Computed values

We ran r²SCAN+rVV10 on PbSiAsO6 (space group P312, trigonal) and found that its plasma frequency ωp along a is 2.58 eV, its plasma energy along the b direction is 2.58 eV, its plasma energy along the c direction is 3.70 eV and its ħω_p (largest principal component) is 3.70 eV.

We ran r²SCAN+rVV10 on indium bismuthide (space group P4/nmm, tetragonal) and found that its plasma frequency ωp along a is 3.88 eV, its plasma energy along the b direction is 3.88 eV, its plasma energy along the c direction is 2.93 eV and its ħω_p (largest principal component) is 3.88 eV.

When In3S4 (space group Fd-3m, cubic) is calculated with r²SCAN+rVV10, the plasma frequency ωp along a is 3.64 eV, the plasma energy along the b direction is 3.64 eV, the plasma energy along the c direction is 3.64 eV and the ħω_p (largest principal component) is 3.64 eV.

We ran r²SCAN+rVV10 on Ba2SnSbO6 (space group Fm-3m, cubic) and found that its plasma frequency ωp along a is 3.66 eV, its plasma energy along the b direction is 3.66 eV, its plasma energy along the c direction is 3.66 eV and its ħω_p (largest principal component) is 3.66 eV.